DFT results

When Mo replacing Ta (Mo_{Ta}) (site 1 of 2) in Ta2NbVO10 [Amm2, orthorhombic] (substitution level 1/4) is calculated with DD-RSH-CAM, the calculated energy gap between occupied and unoccupied states is 1.712 eV, the total spin magnetic moment of the cell is 1 Bohr magnetons and the largest atomic spin magnetic moment is 0.541 Bohr magnetons.